At the r2SCAN+D3(BJ) level, C20H12N4S4 in No. 15 (at 3 GPa) shows a softest optical mode frequency at q = 0 (negative if unstable) of 36.68 cm^-1.

According to MACE-MPA-0 (machine-learned potential), ordered Sr6AgIn0.5Ga0.5 in No. 65 has a softest optical mode frequency at q = 0 (negative if unstable) of 20.61 cm^-1.

At the LDA level, Mg2Sc2Au in No. 139 shows a softest optical mode frequency at q = 0 (negative if unstable) of 73.41 cm^-1.

According to PET-OMAD-S (machine-learned potential), Hf3NiP in No. 63 has a softest optical mode frequency at q = 0 (negative if unstable) of 54.29 cm^-1.